First-principles data

Task: estimate the ωB97X-D3(BJ) result for the protolysis transition state (TaBr5 + (CH3)3CNH2 → Ta((CH3)3CNH)Br4 + HBr, gas phase) (singlet PES).
Answer: r(H–Br) for the bond being formed 1.51 Å and Mayer bond order of the incipient H···Br bond 0.76

Task: estimate the ωB97X-D3(BJ) result for the reactant complex of the gas-phase protolysis Sc(OH)Br2 + H2O → Sc(OH)2Br + HBr (singlet).
Answer: distance between the H and Br atoms that become bonded in the reaction 3.02 Å and H-Br Mayer bond order (bond formed by the reaction) 0.00

Q: What does ωB97X-D3(BJ) give for TS(MoO2Cl2 + HBr → MoO(OH)BrCl2, gas-phase addition) (singlet PES)?
A: The breaking H–Br bond length is 1.74 Å, the breaking-bond H-Br MBO is 0.45, the r(Mo–Br) for the bond being formed is 2.92 Å, the Mayer bond order of the incipient Mo···Br bond is 0.51, the r(H–O) for the bond being formed is 1.18 Å and the Mayer bond order of the incipient H···O bond is 0.47.